DFT results

- OH-terminated amorphous Al2O3 (7.2 OH nm⁻²), reaction O-[C8H11O2Si]* + MoO2Cl2 → O-MoOCl2(O[C8H11O2Si])* at a full inhibitor layer of trimethoxy(phenyl)silane (bound by SiPh(OMe)3 + H* → SiC8H11O2* + CH4O; 1.8 per nm²), 1.11 nm² surface unit cell, gas-phase pressure of 10 Pa: transition-state theory on rev-vdW-DF2//r2SCAN+rVV10 (remark: not checked against measurements; a higher saddle may lie on the way; an unconfirmed saddle; one patch of a glass that a learned potential made; the slab has a lower form; with estimated vibrations) log10 of the rate constant from the adsorbed state in s⁻¹ at 400 °C 11.0
- amorphous Ta2O5 with 4.7 OH per nm², carrying the product of O-H* + Ru(acac)3 → O-Ru(acac)2* + Hacac, reaction Ru(acac)2* + H2 → RuH(acac)* + Hacac, 1.27 nm² cell: r2SCAN+rVV10 (remark: not checked against measurements; a higher saddle may lie on the way; an unconfirmed saddle; one patch of a glass that a learned potential made; the slab has a lower form) activation energy E_a referenced to the adsorbed state 1.42 eV
- bare amorphous HfO2 substrate, (1-ethyl-1,4-cyclohexadiene)(ethylbenzene)ruthenium adsorbed, 1.19 nm² surface unit cell, gas-phase pressure of 10 Pa: transition-state theory on ωB97M-V//r2SCAN+rVV10 (remark: not checked against measurements; one patch of a glass that a learned potential made) log10 of the equilibrium fractional coverage by the intact molecule at 250 °C, ignoring reactions 0.0
- a-MoO3 surface (4.1 OH nm⁻²) representing the native oxide of molybdenum, reaction O-[C3H9Si]* + MoCl5 → O-MoCl4* + [C3H9Si]Cl at a full inhibitor layer of (dimethylamino)trimethylsilane (bound by SiMe3(NMe2) + H* → SiC3H9* + C2H7N; 2.7 per nm²), less one molecule per cell,, A = 1.46 nm² per cell: r2SCAN+rVV10 (remark: not checked against measurements; may be too low, as electrons probably enter the slab's coarsely sampled conduction band; one patch of a glass that a learned potential made) apparent activation energy relative to the separated reactants 1.71 eV, activation energy E_a referenced to the adsorbed state 2.90 eV
- H-passivated 4H-SiC(0001) with one H atom per top-layer Si, reaction Mo(PhEt)2 → Mo(PhEt)* + PhEt (Mo(PhEt)2 = bis(ethylbenzene)molybdenum), 0.98 nm² surface unit cell, gas-phase pressure of 10 Pa: transition-state theory on optB88-vdW//r2SCAN+rVV10 (remark: r2SCAN+rVV10 missed its lab check on sticking probabilities; a lower path may exist; on the hexagonally stacked one of this polytype's two terraces) log10 of the reverse rate constant in s⁻¹ at 250 °C 9.3
- clean Ru(0001) surface, reaction MoOCl4 → MoOCl3* + Cl*, 1.01 nm² surface unit cell, gas-phase pressure of 10 Pa: transition-state theory on r2SCAN+rVV10 (remark: this method missed its lab check on sticking probabilities; a lower, reacted state exists; an upper limit; no saddle was found) lg(r_net / s⁻¹) per site, competing pathways excluded, T = 150 °C 4.2, lg(r_net / s⁻¹) per site, competing pathways excluded, T = 250 °C 4.2, lg(r_net / s⁻¹) per site, competing pathways excluded, T = 350 °C 4.1, lg(r_net / s⁻¹) per site, competing pathways excluded, T = 450 °C 4.1
- (0001)-oriented wurtzite ZnO with a hydroxyl-terminated surface carrying 5.6 bridged OH groups/nm², (cyclopentadienyl)tris(dimethylamido)hafnium adsorbed, A = 1.08 nm² per cell: transition-state theory on optB88-vdW//r2SCAN+rVV10 (remark: not checked against measurements; a lower, reacted state exists; includes a rearrangement of the surface; the adsorbed molecule has a nearly broken bond; the polar slab has an unscreened field) Arrhenius activation energy E_a,des for desorption of the intact molecule, T = 250 °C 2.10 eV, log10 of the molecular desorption rate constant in s⁻¹ at 150 °C -2.1, log10 of the molecular desorption rate constant in s⁻¹ at 250 °C 2.7, log10 of the molecular desorption rate constant in s⁻¹ at 350 °C 5.9, log10 of the molecular desorption rate constant in s⁻¹ at 450 °C 8.2
- clean TiN(100), MoCl5 adsorbed on a full inhibitor layer of benzaldehyde (bound by benzaldehyde → benzaldehyde*; 2.2 per nm²), less one molecule per cell,, 1.78 nm² surface unit cell, gas-phase pressure of 10 Pa: transition-state theory on r2SCAN+rVV10 (remark: not checked against measurements; the inhibitors move aside, over an unknown barrier; with estimated vibrations) log10 of the equilibrium fractional coverage by the intact molecule at 400 °C, ignoring reactions 0.0
- clean Pt(111) surface, H2 adsorbed on a full inhibitor layer of 3-hexyne (bound by hexyne → C6H9* + ½ H2; 3.0 per nm²), A = 1.67 nm² per cell: r2SCAN+rVV10 (remark: this method missed its lab check on layers' densities and losses) E_ads of the molecule (negative = bound) -0.07 eV
- clean W(110) surface, MoF6 adsorbed on a full inhibitor layer of aniline (bound by aniline → C6H6N* + ½ H2; 2.7 per nm²), 1.48 nm² surface unit cell, gas-phase pressure of 10 Pa: transition-state theory on rev-vdW-DF2//r2SCAN+rVV10 (remark: not checked against measurements; with estimated vibrations) log10 of the equilibrium fractional coverage by the intact molecule at 400 °C, ignoring reactions -0.1
- bare TiC(100), reaction Hf(NMe2)4 → C8H23HfN4* + H* (by C-H scission; Hf(NMe2)4 = tetrakis(dimethylamido)hafnium) at a full inhibitor layer of butanethiol (bound by BuSH → C4H9S* + H*; 2.5 per nm²), less one molecule per cell,, 1.21 nm² cell: rev-vdW-DF2//r2SCAN+rVV10 (remark: not checked against measurements; crowded by its periodic images) activation energy E_a referenced to the adsorbed state 1.99 eV
- OH-terminated amorphous SiO2 (4.1 OH nm⁻²), bis(N,N'-diisopropylacetamidinato)manganese adsorbed, A = 1.45 nm² per cell: optB88-vdW//r2SCAN+rVV10 (remark: not checked against measurements; one patch of a glass that a learned potential made; the slab has a lower form) E_ads of the molecule (negative = bound) -2.07 eV
- H-passivated Ge(100)-2×1 with each dimer atom bonded to one H, reaction Ge-H* + MoOCl4 → Ge-Cl* + MoHOCl3, A = 1.28 nm² per cell: r2SCAN+rVV10 (remark: this method missed its lab check on barriers; an electron probably moves on adsorption) activation energy E_a referenced to the adsorbed state 0.89 eV
- bare Mo(110), reaction [C3H4F3S]* + MoO2Cl2 → Cl* + [C3H4F3S]MoO2Cl at a full inhibitor layer of CF3C2H4SH (bound by CF3C2H4SH → C3H4SF3* + ½ H2; 5.9 per nm²), 1.54 nm² cell: r2SCAN+rVV10 (remark: not checked against measurements; the top may be a constrained point on the way into the layer) apparent activation energy relative to the separated reactants 2.97 eV
- OH/H-terminated Si0.5Ge0.5(100) (Si-OH and Ge-H on every dimer, alternating from side to side along the row), reaction O-[C3H9Si]* + Ru(EtCp)2 → O-Ru(EtCp)* + [C3H9Si]EtCp (Ru(EtCp)2 = bis(ethylcyclopentadienyl)ruthenium) at a full inhibitor layer of (dimethylamino)trimethylsilane (bound by SiMe3(NMe2) + H* → SiC3H9* + C2H7N; 3.3 per nm²), less one molecule per cell,, A = 1.22 nm² per cell: r2SCAN+rVV10 (remark: not checked against measurements; from a constrained structure, not a true saddle; one random arrangement of the alloy) apparent activation energy relative to the separated reactants 4.44 eV, activation energy E_a referenced to the adsorbed state 5.37 eV
- wurtzite CoO(0001) with 5.7 bridging OH per nm² (a model of cobalt's native oxide), reaction O-H* + Hf(NMe2)4 → O-Hf(NMe2)3* + HNMe2 (Hf(NMe2)4 = tetrakis(dimethylamido)hafnium) at a full inhibitor layer of 3-hexyne (bound by hexyne + H* → C6H11*; 2.8 per nm²), less one molecule per cell,, 1.40 nm² cell, gas at 10 Pa: transition-state theory on r2SCAN+rVV10 (remark: not checked against measurements; the separated products may be too high; with estimated vibrations) E_a for desorption of the gaseous product (Arrhenius, 250 °C) 0.71 eV, log₁₀ of the Arrhenius prefactor for desorption of the gaseous reaction product, in s⁻¹, at 250 °C 19.7, 250 °C desorption rate constant of the gaseous product, as log10(k/s⁻¹) 12.9
- clean Cu(110) surface, HfCl4 adsorbed on a full inhibitor layer of butanethiol (bound by BuSH → C4H9S* + ½ H2; 5.6 per nm²), less one molecule per cell,, A = 1.08 nm² per cell: rev-vdW-DF2//r2SCAN+rVV10 (remark: not checked against measurements) E_ads of the molecule (negative = bound) -0.41 eV
- bare NiSi(010), in the setting Pnma, whose b is the shortest axis, reaction RuCp2 → Ru(C5H5)* + C5H5* (RuCp2 = bis(cyclopentadienyl)ruthenium), 1.13 nm² cell: RPBE//r2SCAN+rVV10 (remark: r2SCAN+rVV10 missed its lab check on barriers; a higher saddle may lie on the way; a structure isn't fully relaxed; crowded by its periodic images; the adsorbed molecule has a nearly broken bond; the path was followed in a higher electronic state; the slab has a lower form) activation energy E_a referenced to the adsorbed state 1.52 eV
- Cu2O(100) with 5.6×10¹⁴ cm⁻² bridging OH (copper native oxide model), reaction O-H* + hexyne → O-(hexyne·H)* (with one of the surface's O pulled off it and onto the C; hexyne = 3-hexyne), A = 1.43 nm² per cell: r2SCAN+rVV10 (remark: not checked against measurements) E(adsorbed products) − E(separated reactants) -1.62 eV
- amorphous Si3N4 with 4.3 NH2 and 4.3 NH per nm², reaction [C5H7O2]* + Ru(cymene)(chd) → [C5H7O2]Ru(cymene)* + chd (Ru(cymene)(chd) = (1,3-cyclohexadiene)(p-cymene)ruthenium) at a full inhibitor layer of acetylacetone (enol) (bound by Hacac + NH2* → C5H7O2* + NH3; 3.4 per nm²), less one molecule per cell,, 1.16 nm² cell, gas at 10 Pa: transition-state theory on r2SCAN+rVV10 (remark: not checked against measurements; from a constrained structure, not a true saddle; its edge-sharing tetrahedra may be unusually reactive; one patch of a glass that a learned potential made; the products lie above the transition state; the slab has a lower form; with estimated vibrations) log10 of the probability of reaction per gas-surface collision at 250 °C -23.2
- clean Ir(111) surface, HfCl4 adsorbed on a full inhibitor layer of butanethiol (bound by BuSH → C4H9S* + ½ H2; 5.7 per nm²), less one molecule per cell,, A = 1.59 nm² per cell: r2SCAN+rVV10 closest Hf···Ir contact, Hf of the molecule to Ir of the surface 2.70 Å, closest Cl···Ir contact, Cl of the molecule to Ir of the surface 2.40 Å, z(Hf, precursor) − z(top heavy atom, undisturbed layer) -4.5 Å, q_Bader of the adsorbed molecule -0.22 e
- pristine W-terminated WC(0001) surface, reaction HfCp(NMe2)3 → C11H22HfN3* + H* (by C-H scission; HfCp(NMe2)3 = (cyclopentadienyl)tris(dimethylamido)hafnium), A = 0.88 nm² per cell: RPBE//r2SCAN+rVV10 (remark: not checked against measurements) E(adsorbed products) − E(separated reactants) -0.85 eV
- CoSi2(111) (bare, Si-Co-Si termination), reaction [C6H6N]* + MoCl5 → Cl* + [C6H6N]MoCl4 at a full inhibitor layer of aniline (bound by aniline → C6H6N* + H*; 3.6 per nm²), 1.10 nm² surface unit cell, gas-phase pressure of 10 Pa: transition-state theory on optB88-vdW//r2SCAN+rVV10 (remark: not checked against measurements; an unconfirmed saddle; the adsorbed precursor is ionized, so this holds only at about one per cell; with estimated vibrations) lg(r_net / s⁻¹) per site, competing pathways excluded, T = 250 °C -8.3, lg(r_net / s⁻¹) per site, competing pathways excluded, T = 400 °C -6.8, lg(r_net / s⁻¹) per site, competing pathways excluded, T = 550 °C -5.9
- Cl-passivated Si(100)-2×1 with each dimer atom bonded to one Cl, reaction MoOCl4 → MoOCl4 (which only trades Cl with the surface, and is left with no bond to it), A = 1.18 nm² per cell: r2SCAN+rVV10 (remark: the saddle covers only part of the step) Cl–Si separation at the saddle point for the bond that forms 2.54 Å, d_TS(Si–Cl) of the bond cleaved in the reaction 2.20 Å, minimum possible magnitude of the transition state's imaginary frequency 81 cm-1, zero-point vibrational energy (ZPVE) correction to the transition-state energy vs separated reactants 0.00 eV